bilayer of GaSe-type GaInS2 (S-In-Ga-S from the bottom) on PtSe2 in AbC CaaC stacking, stacking written from the bottom layer up, anion sites capitalized, lattice mismatch fully accommodated by strain by r2SCAN+rVV10 (remark: not checked against measurements) → energy relative to AbC AbbA stacking 71.48 meV per unit cell, interlayer spacing d (between the facing atomic planes) 3.762 Å, dipole potential step (upper vacuum relative to lower vacuum) 415.3 mV
bilayer of GaSe-type GaInSe2 (Se-Ga-In-Se from the bottom) on ZrSe2 in AbC BccB stacking, stacking written from the bottom layer up, anion sites capitalized, lattice mismatch fully accommodated by strain by HSE06-D3(BJ) on r2SCAN+rVV10 geometries (remark: not checked against measurements; sensitive to the layer spacing, which this method didn't relax) → energy relative to AbC AbbA stacking 29.28 meV per unit cell